DFT results

ordered Sc₁.₅Al₀.₅N (P6₃/mmc, No. 194) was studied in HSE06, where its net spin moment equals 0.00 μ_B/atom.
BaPbI₄ (C2/m, No. 12) was studied in HSE06+D3, where its net spin moment equals 0.00 μ_B/atom.
Within r2SCAN, CaMnO₃ (R3̄, No. 148) is found to have a net spin moment of 0.00 μ_B/atom.
Within PBEsol, Zr₇Pd₁₆Ga₈Sn (Fm3̄m, No. 225) is found to have a net spin moment of 0.00 μ_B/atom.
Within HSE06, GdCuO₃ (R3̄c, No. 167) is found to have a net spin moment of 0.00 μ_B/atom.
Within HSE06+D3, Na₂PdSe₂ (Cmc2₁, No. 36) is found to have a net spin moment of 0.00 μ_B/atom.
CoCd₁₅Sn₁₆As₂₄P₈ (P1, No. 1) was studied in r2SCAN+rVV10, where its net spin moment equals 0.00 μ_B/atom.
Within r2SCAN, bowieite (Rh₂S₃) is found to have a net spin moment of 0.00 μ_B/atom.